First-principles data

Compound & Space group & Case & Method & Remark & Result & measured \\
\hline
Sc3NiSi3 & No. 12 & temperature: 300 & PET-MAD, anharmonic (SCPH), static frequency at 300 K, on a structure that the potential relaxed and DFT didn't & - & static frequency of the lowest optical mode at Γ at 300 K by SCPH in a learned potential 100 cm⁻¹ & - \\
ZnMnSi2O6 & No. 15 & (100) facet & r2SCAN+U & - & surface energy 1.0 J/m² & - \\
CaHfO3 & Cmcm & - & r²SCAN & - & lattice thermal conductivity along a at 300 K by the Boltzmann equation in r2SCAN 13.77 W/(m K); lattice thermal conductivity along b at 300 K by the Boltzmann equation in r2SCAN 4.45 W/(m K); lattice thermal conductivity along c at 300 K by the Boltzmann equation in r2SCAN 7.49 W/(m K); free path beyond which half of the heat is carried at 300 K by the Boltzmann equation in r2SCAN 19.2 nm; mean lattice thermal conductivity with one isotope of each element at 300 K by the Boltzmann equation in r2SCAN 8.61 W/(m K); share of the heat-carrying phonons' scattering that is by four-phonon collisions at 300 K by the Boltzmann equation in r2SCAN 10.0 % & - \\
Cu3TaTeSe2S & No. 8 & - & HSE06 & - & calculated least direct gap 2.91 eV; calculated band gap with spin-orbit coupling 2.19 eV; density 5.94 g/cm³; energy above competing phases -1 meV/atom & - \\
Rb2Pd3S4 & No. 69 & - & DD-r2SCANH with spin-orbit coupling & - & calculated band gap 2.4 eV & - \\
Bi2AsS2 & C2/m & - & r2SCAN's bands fitted to HSE06's (with spin-orbit coupling) & - & band gap of the bands used, in HSE06 with spin-orbit coupling 0.12 eV & - \\
La4ZrN4 & No. 166 & - & r²SCAN & - & energy of formation -1.4 eV per atom & - \\
Ti5GeSi2 & No. 63 & - & r²SCAN & - & density 4.91 g/cm³; energy above competing phases -2 meV/atom; cohesive energy 5.37 eV/atom; states at Fermi level 0.50 per eV per atom & - \\
Na3HgF7 & Cm & (11-1) surface & r²SCAN & may be polar & surface energy 0.3 J/m² & - \\
monazite-type calcium selenate & - & - & r²SCAN & - & energy of formation -1.8 eV per atom & CaSeO4 (phase not stated): formation enthalpy = -265.25 kcal/mol (298 K) \\
InAlN2 & Pmc21 & (010) surface & r²SCAN & - & surface energy 1.7 J/m² & - \\
yttrium oxyorthogermanate (Y2GeO5) & No. 15 & temperature: 300 & r²SCAN & - & lattice thermal conductivity along c at 300 K by the Boltzmann equation in r2SCAN 3.05 W/(m K); rise in the lattice thermal conductivity in r2SCAN at 300 K with one isotope of each element 0.17 % & - \\
HfMo2 & No. 194 & - & HSE06 with spin-orbit coupling & - & band gap by HSE06 with spin-orbit coupling 0.00 eV; inversion energy by HSE06 (negative if inverted) -1.35 eV & - \\
Y3InO6 & No. 58 & - & r²SCAN & - & lattice thermal conductivity in its best direction at 300 K by the Boltzmann equation in r2SCAN 7.23 W/(m K) & - \\
ZrMoGe & No. 62 & - & linear response in r2SCAN & - & electron-phonon coupling λ 0.33 & - \\
CoNiSi4 & R-3m & - & r2SCAN, with independent particles & - & film's extinction coefficient k at 365 nm 2.28; film's refractive index n at 365 nm 3.28 & - \\
Mn3Ni & No. 115 & - & r²SCAN & the magnetic order is undecided & largest atomic moment 3.63 μB; magnetisation 0.00 T; size of the spin polarisation at Fermi level 0.00 %; lead of parallel spins over the best other order -220 meV per magnetic atom & - \\
Cu2Ga2SeS3 & C2 & - & HSE06 & - & calculated least direct gap 1.94 eV & CuGaS1.5Se0.5 (alloy, I-42d): optical gap = 2.14 eV (absorption) \\
Nb6GaC4 & No. 63 & - & r²SCAN & - & resistivity at 300 K 57 μΩ cm & - \\
ordered In0.25Al0.75P & No. 215 & - & HSE06 & - & calculated band gap 2.4 eV & - \\
Ca2Pd2Cu & No. 71 & - & r²SCAN & - & density 5.77 g/cm³; energy above competing phases -11 meV/atom; cohesive energy 3.83 eV/atom; states at Fermi level 0.31 per eV per atom & - \\
gamma titanium aluminide & - & - & r²SCAN & - & shear modulus 77 GPa; Young's modulus 189 GPa & TiAl (γ, P4/mmm): shear modulus = 75.7 GPa (298 K), Young's modulus = 175 GPa \\
BaZnSbF & No. 129 & - & r²SCAN & - & electron-phonon coupling λ with 0.1 holes per atom in r2SCAN 0.69; logarithmic mean energy of the phonons that couple with 0.1 holes per atom in r2SCAN 6.4 meV; superconducting temperature by anisotropic theory with 0.1 holes per atom in r2SCAN 2.7 K; superconducting temperature with 0.1 holes per atom in r2SCAN 2.2 K & - \\
Y2SiI2 & No. 166 & (0001) facet & r2SCAN+D4 & - & surface energy 0.1 J/m² & - \\